First-principles data

| formula | symmetry | method | result |
|---|---|---|---|
| C14H24Cl2N4O10 | P-1, no. 2 | r2SCAN+rVV10 | mean Bader charge (C) 0.22 e; mean Bader charge (H) 0.25 e; mean Bader charge (O) -1.09 e; mean Bader charge (N) -1.23 e; mean Bader charge (Cl) 3.31 e |
| IrBi4 | I41/a | r2SCAN+rVV10 | mean Bader charge (Ir) -0.98 e; mean Bader charge (Bi) 0.24 e |